| Formula | Space group | System | Theory | Remark | Result |
|---|---|---|---|---|---|
| W3Ti | Immm, no. 71 | - | r²SCAN | - | ratio of the two largest principal plasma energies (smaller/larger) 0.96; fraction of incident solar radiation absorbed by a flat surface 37 %; visible light transmittance of a film 200 nm thick 0.00 %; plasmonic FOM (−Re ε/Im ε) at 555 nm 0.00; reflectance at 555 nm 56 %; polarised reflectance contrast ΔR at 555 nm 4 points |
| VMg2O3 | I4/mmm, no. 139 | - | HSE06 | - | calculated Eg 2.56 eV |
| Pr2CF2 | P-3m1, no. 164 | - | HSE06+D3 | 4f moments left out | magnetic moment per atom 0.00 μB per atom |
| Sn5Na4O12 | P-1, no. 2 | - | HSE06 | - | magnetic moment per atom 0.00 μB per atom |
| NiNaIO6(11-22) slab | P312, no. 149 | NSP calculation | r²SCAN+U | - | surface energy γ 0.74 J/m2 |
| In4Se3S | P63mc | - | phonons at Γ and the response to a field (r²SCAN+rVV10) | - | AMSET input static dielectric constant ε0 9.4; effective phonon energy for polar optical scattering 29 meV |
| IrCsP | P4/nmm, no. 129 | - | the Boltzmann equation for a metal (r²SCAN, scaled by Ziman's formula, with PBEsol's spin-orbit correction) | - | ρph(77 K) from Ziman's formula (r2SCAN, with any SOC correction) 4.31 micro-ohm cm |
| W6NdTe8 | R-3, no. 148 | - | r²SCAN+rVV10 | 4f levels left out | calculated Eg 0.00 eV |